Computed values

crystal & system & theory & As–Si interatomic distance (4 closest Si neighbours) [Å] & harmonic arsenic–silicon stretch constant for the 4 closest silicon atoms [eV/Å²] \\
\hline
Si-I & As substitutional, in the q = +1 charge state & HSE06 & 2.41 & 6.6 \\